Computed values

We ran HSE on SnInCu₂Ni₂ in I4mm (remark: without LO-TO splitting) and found that its highest Γ-point phonon frequency is 224 cm⁻¹. When Ga2Te3 in Cm is calculated with SevenNet-0 (machine-learned potential), the mean atomic volume is 33.0 Å3/atom. When Cu₂InYO₄ in P3̄m1 (1/1 superlattice) is calculated with GGA-PBEsol, the electron band mass is 0.49 m0. When Zn₂HgSTe₂ in I4̄m2 is calculated with HSE, the maximum zone-centre phonon frequency ω_max of the modelled cell is 251.2 cm⁻¹. When Ta₂Se₃ in P2₁/m (under biaxial strain of -2% in the (010) plane) is calculated with GGA-PBEsol, the minimum optical phonon frequency ω_min at the Γ point (imaginary modes negative) is 81.78 cm⁻¹. We ran GGA-PBEsol on BaKSb in F4̄3m and found that its bulk elastic modulus is 21 GPa. We ran r²SCAN on Ca₂Sr₃BaS₆ in Cm and found that its formation energy per atom is -2.45 eV/atom. When SnGeHfO6 in P312 is calculated with revPBE0, the minimum optical phonon frequency ω_min at the Γ point (imaginary modes negative) is 81.90 cm⁻¹. When Tl₂SiCl₆ in Fm3̄m is calculated with LDA, the minimum optical phonon frequency ω_min at the Γ point (imaginary modes negative) is 37.50 cm⁻¹. We ran r²SCAN on Pd₃Co in P4/mmm (under biaxial strain of -2% in the (001) plane) and found that its mean atomic volume is 13.9 Å3/atom. When Y2TiInN in P4/mmm is calculated with GGA-PBEsol, the minimum optical phonon frequency ω_min at the Γ point (imaginary modes negative) is 97.54 cm⁻¹. When SnZnLi₂S₄ in I4̄2m is calculated with vdW-DF-C09 (remark: without LO-TO splitting), the highest Γ-point phonon frequency is 417 cm⁻¹. When AuCa₂O₂I in R3̄m is calculated with v2-sregTM, the calculated smallest valence-to-conduction band gap at the same k-point is 2.806 eV. We ran HSE on PbCoNb in F4̄3m (at the lattice parameters of NbIrPb) and found that its magnetization M is 0.00 μB/atom. We ran rev-vdW-DF2 on Ge5C3 in R3m and found that its near-Fermi-level density of states (DOS, window half-width ≈ 0.2 eV) is 0.187 states/eV per atom. When Ti2Au3Ag in P4mm is calculated with GGA-PBEsol, the magnetization M is 0.11 μB/atom.